a bilayer of WSSe (S-W-Se from the bottom) on WSSe (Se-W-S from the bottom) with its upper layer shifted 5/12 of the cell's long diagonal from AbA AbA stacking, under a vertical pressure of 2 GPa, sites lettered from the bottom, anions in capitals, AbA BcB is at 1/3
functional: r2SCAN+rVV10
remark: not checked against measurements
ΔE (ΔH under pressure) vs. AbA BcB stacking: 14.94 meV per unit cell
spacing of the atomic planes bounding the van der Waals gap: 2.946 Å
out-of-plane potential difference (top minus bottom, in vacuum): -62.2 mV